{"formula": "Zr₃YC₂S₂", "sg": "P3m1, #156", "case": "substitutional silicon impurity at the carbon site (SiC) (next to 6 Zr), 1 in 8", "xc": "PBEsol", "mean density of states in a window of roughly ±0.4 eV centred on EF [states/eV per atom]": 0.318}
{"formula": "Ag₃Pd", "sg": "P6₃/mmc, #194", "case": "substitutional lithium impurity at the silver site (LiAg), 1 in 18", "xc": "r2SCAN+SOC", "remark": "doubtful: it includes the strain energy of another functional's geometry", "substitutional energy [eV]": -0.56}